Compound & System & Theory & Remark & Isotropic hyperfine coupling constant a$_{iso}$ for ¹¹⁵In [MHz] & Anisotropic ¹¹⁵In hyperfine interaction constant b (A∥ = a + 2b) [MHz] \\
\hline
cubic diindium trioxide & (Zr$_\text{In}$–F$_\text{i}$) defect complex, charge +1, spin 1/2, on the In site with 6 O at a mean 2.19 Å, about C1 symmetry, nucleus: In with 6 O at 2.11 to 2.24 Å, 4.62 Å from the atom with the most spin & DD-PBE0 on HSE06 geometries & a lower, rearranged state exists; the isotropic part lacks core polarization & -27.0 & 1.37 \\